{"compound": "bare WC(0001), ending in W", "system": "ordered monolayer of the amine C12H27N (R-NH2 → RNH2*, R = dodecyl), 4.55 molecules per nm², 1 per cell", "method": "rev-vdW-DF2", "remark": "this kind of calculation missed its lab check; such changes were mostly too negative", "WF shift vs. uncoated substrate [eV]": -2.80}
{"compound": "reaction Co(CH3N(CH2)CH2CH2N(CH3)CH3)* → Co* + CH3N(CH2)CH2CH2N(CH3)CH3* on Al/Co-terminated CoAl(110) precovered with 4.4 AlCl per nm²", "system": "cell cross-section 0.91 nm^2", "method": "optB88-vdW//rev-vdW-DF2", "remark": "the same calculation in rev-vdW-DF2 missed its lab check on clean surfaces' barriers; a lower path may have been missed; DFT didn't follow the whole path", "E_a from the adsorbed reactant [eV]": 1.41, "reverse activation barrier from the separately adsorbed products [eV]": 1.03}